Crystal	Symmetry	System	Method	Remark	Result
monoclinic hafnium oxide	#14	pair made of a Zr-on-Hf substitution and a Sr-on-Hf substitution, q = -1, S = 1/2, approximately C1 symmetry	HSE06	-	net spin on all the Hf atoms -0.03 electrons; net spin on all the O atoms 1.01 electrons; net spin on all the Sr atoms 0.02 electrons; net spin on all the Zr atoms 0.00 electrons
hafnium silicate	#141	pair made of a vacancy on the O sublattice and a Si antisite on the Hf site, net charge +1, electron spin 1/2, roughly Cs local symmetry	PBEsol on HSE06 geometries	this charge is never the stable one	net spin on all the Hf atoms 0.08 electrons; net spin on all the O atoms 0.35 electrons; net spin on all the Si atoms 0.57 electrons
HZO	#7	pair made of a Ta-on-Hf substitution and a La-on-Zr substitution, polar o-phase, (001) planes stacked Hf/Zr/Hf/Zr, q = -1, spin state S = 1/2, local symmetry ~C1	PBEsol on HSE06 geometries	-	net spin on all the Hf atoms 0.03 electrons; net spin on all the La atoms 0.00 electrons; net spin on all the O atoms 0.26 electrons; net spin on all the Ta atoms 0.54 electrons; net spin on all the Zr atoms 0.17 electrons
cubic yttrium oxide	#206	pair made of a N-on-O substitution and a Hf-on-Y substitution, defect charge -1, S = 1/2, Y position (6 × O, d_avg = 2.28 Å), ~C1 point symmetry	r2SCAN on HSE06 geometries	-	net spin on all the Hf atoms 0.01 electrons; net spin on all the N atoms 0.00 electrons; net spin on all the O atoms 0.40 electrons; net spin on all the Y atoms 0.60 electrons
A-lanthanum oxide	-	pair made of an O interstitial and a Hf-on-La substitution, net charge 0, electron spin 1/2, roughly Cs local symmetry	r2SCAN on HSE06 geometries	this charge is never the stable one	net spin on all the Hf atoms 0.00 electrons; net spin on all the La atoms 0.00 electrons; net spin on all the O atoms 1.00 electrons